Within r2SCAN with a full core hole, an O atom (of a hydroxyl; neighbours Ga at 1.98 Å (which has 5 O), In at 2.20 Å (6 O), Zn at 2.30 Å (5 O); H at 0.969 Å; 0.97 Å from the defect) at interstitial H (charge +1; as a hydroxyl; nearest metals Zn at 2.5 Å, Ga at 2.5 Å, In at 2.6 Å, Zn at 2.6 Å and In at 2.9 Å) in amorphous-phase InGaZnO4 (1 eV line broadening, absolute energy scale set by the measured peak of ZnO) (remark: such values missed their lab check; a learned potential made the glass; includes a lasting rearrangement of the glass) is found to have an O K-edge absorption onset at a cross section of 0.25 Mb of 533.48 eV, a centre of gravity of the oxygen K-edge X-ray absorption spectrum over 528–548 eV of 539.37 eV, an energy of the 1st of 2 peaks in the oxygen K-edge X-ray absorption spectrum of 536.2 eV and an energy position of oxygen K-edge XANES peak 2 of 2 of 539.2 eV. Within r2SCAN + a Boltzmann size-effect model, β-ZrSi in Cmcm ((101) top surface, current along [10-1], single crystal with fully diffuse surfaces) (remark: not checked against measurements; its bulk resistivity comes from a calculation that missed its lab check) is found to have a thin-film resistivity at 295 K and 5 nm thickness of 28.9 micro-ohm cm, a thin-film resistivity at 295 K and 10 nm thickness of 21.4 micro-ohm cm and a thin-film resistivity at 295 K and 20 nm thickness of 17.2 micro-ohm cm. Within r2SCAN with HSE06 band edges, Co_Zn in sphalerite zinc(II) selenide (using elemental reference phases for the atomic chemical potentials) (remark: not checked against measurements) is found to have a defect formation energy at mid-gap of 1.09 eV and a q minimizing the formation energy E_f(q) at E_F = E_g/2 above the VBM of 0.00 e. the reaction AlH3Br* + TiBr3* → TiHBr3* + AlH2Br* on Al-terminated Al3Ti(110) was studied in rev-vdW-DF2 (remark: this method puts whole depositions too far uphill; the program warned about an electronic state), where its reaction energy with each species adsorbed separately equals -0.45 eV.